| compound | symmetry | method | result |
|---|---|---|---|
| Ba7Cu3H17 | P31c | r2SCAN meta-GGA | density of states effective mass for electrons 1.9 m_e; NC (300 K) 6.8e+19 cm⁻³; energy separation to the next conduction band 0.28 eV; mh* 1.7 m_e; density of states effective mass of holes 3.7 m_e; hole effective density of states (Nv) at room temperature 1.8e+20 cm⁻³ |
| B₂O₅SrZn | C2 | r2SCAN meta-GGA | mean atoms-in-molecules (AIM) basin volume for Sr 16.6 Å^3; mean atoms-in-molecules (AIM) basin volume for Zn 11.0 Å^3; mean atoms-in-molecules (AIM) basin volume for B 1.6 Å^3; mean atoms-in-molecules (AIM) basin volume for O 15.1 Å^3 |